| Formula | Space group | System | Theory | Surface energy [J/m²] |
|---|---|---|---|---|
| SrAu₂SiTe₄ (0 1 0) surface | I222, #23 | top layer AuTe₂, then SrSi | r²SCAN+rVV10 | 0.4 |
| BaMgF₄ (1 1 0) surface | Cmc2₁, #36 | top layer F, then Ba | r2SCAN meta-GGA | 0.7 |
| Ca3Ga3SbSi2O14 | P321 | (10-10) surface, ending in O over Ca | r2SCAN meta-GGA | 1.1 |
| NaNbS2 | P63/mmc | (10-14) surface, ending in S over S and Na2Nb2 | r2SCAN meta-GGA | 1.1 |
| Ca2(C2O4)Cl2·2H2O | C2/m | (021) surface, ending in O2Cl over C | r2SCAN meta-GGA | 0.3 |
| ThSe₂ (0 1 1) surface | Pnma, #62 | top layer Se, then Se and Th | r²SCAN+rVV10 | 0.8 |
| cotunnite (PbCl₂) | - | (0 0 1) facet, top layer Cl, then Pb | r²SCAN+rVV10 | 0.3 |
| low-cristobalite GaPO₄ (1 1 0) surface | - | top layer GaO, then O | r2SCAN meta-GGA | 1.0 |